Q: What does r2SCAN+rVV10 give for Ni(111) on LiNbO3(11−20) (lithium niobate structure) (remark: this method failed a lab check: a work of adhesion's change between two substrates)?
A: The work of separation is 1.34 J/m², the adhesion work (no more than twice the surface energy of the metal) is 1.34 J/m² and the contact angle θ is 117 degrees.

Q: What does r2SCAN+rVV10 with HSE06 band edges give for Pnma LaFeO₃(110)/P6₃mc BeO(0001)B, lattice match 2?
A: The valence band offset (LaFeO₃ relative to BeO) is 0.901 eV and the conduction band offset (LaFeO₃ relative to BeO) is -5.04 eV.

Q: What does r2SCAN+rVV10 give for P2/c ScNbO₄(010) covered by R3̄m Cs₂O(0001)?
A: The work of separation is 0.368 J/m², the smallest cross-interface atomic separation is 3.24 angstrom and the interface dipole barrier is -1.63 eV.

Task: estimate the r2SCAN+rVV10 result for I4/mcm Zr2Si(001) on Fm-3m TiN(100).
Answer: work of separation 3.13 J/m², smallest cross-interface atomic separation 1.78 angstrom and contact potential difference Φ(Zr₂Si) − Φ(TiN) 1.40 eV

Task: estimate the r2SCAN+rVV10 result for Immm CsS(011) on Pnnm RuP2(001), fit 2.
Answer: work of separation 0.962 J/m², smallest cross-interface atomic separation 2.32 angstrom and interface dipole barrier -3.09 eV

Q: What does HSE06 with spin-orbit coupling where it matters, over all directions give for Sn₅O₂(PO₄)₂ [P1̄]?
A: The me* is 0.87 m₀.

Task: estimate the r2SCAN+rVV10 with HSE06 band edges result for R-3c AlF3(01-12) on Pnma Ca2Ge(001).
Answer: valence band offset (AlF₃ relative to Ca₂Ge) -8.04 eV and conduction band offset (AlF₃ relative to Ca₂Ge) 2.01 eV

Q: What does r2SCAN+rVV10 with HSE06 band edges give for I4₁/amd ThCl₄(001)/Pm3̄m SrTiO₃(100)?
A: The valence band offset (ThCl₄ relative to SrTiO₃) is 0.306 eV and the conduction band offset (ThCl₄ relative to SrTiO₃) is 2.05 eV.

Task: estimate the r2SCAN+rVV10 with HSE06 band edges result for Pn-3m SiC2N4(110) on F-43m AlP(110).
Answer: valence band offset (SiC₂N₄ relative to AlP) -1.38 eV and conduction band offset (SiC₂N₄ relative to AlP) 1.91 eV

Task: estimate the r2SCAN+rVV10 result for P4/nmm AgLaOS(001) covered by Pm3̄m FeCo(110).
Answer: smallest cross-interface atomic separation 2.62 angstrom and interface dipole barrier 0.994 eV

Task: estimate the r2SCAN result for the (111) surface of La3AlGe [Fmmm].
Answer: surface energy per unit area 0.91 J/m²

Task: estimate the r2SCAN+rVV10 with HSE06 band edges result for Cmcm HfSi₂(010) on F4̄3m CdTe(110) (remark: this method failed a lab check: a barrier's change between two metals on one substrate).
Answer: n-type SBH 0.286 eV and p-type SBH 1.01 eV